Calculated properties

At the r2SCAN+rVV10 with HSE06 band edges level, Mg on Al's site in GaAlSb2 in I-42d (in the growth that favours it most) shows a formation energy ΔE_f with the Fermi level at the center of the bandgap of 0.18 eV.
At the r2SCAN+rVV10 with HSE06 band edges level, Zn on Cd's site in Cd4ZnTe5 in R3m (site 3a at 0 0 0, in the growth that favours it most) shows a formation energy ΔE_f with the Fermi level at the center of the bandgap of 0.01 eV.